Computed values

RPBE//r²SCAN+rVV10 gives the etch step (*O)2SiF2 + CHF3(g) → (*O)SiF3 + *OCHF2 (CHF3 breaking the Si-O back bond) on α-quartz SiO2(0001) with 9.7 F per nm² (1.44 nm² cell) (remark: not checked against measurements) an adsorption energy E_ads before reaction (negative = exothermic) of 0.12 eV, an E_rxn (product minus isolated reactants) of 2.40 eV and a ΔE_r for the best of the sites examined (separated reactants to product) of 1.78 eV.

HSE06-D3(BJ)//r²SCAN+rVV10 predicts that the reaction GeH3CH3(g) → GeH2CH3* + H* (dissociative adsorption) at two bonded surface atoms (bare Si and bare Si) on H-terminated Si(110) except at the reaction site (periodic surface cell, 1.25 nm²) (remark: not checked against measurements) has an E_ads before reaction (negative = bound) of -0.67 eV and an energy change on going from the separated reactants to the product of -2.54 eV.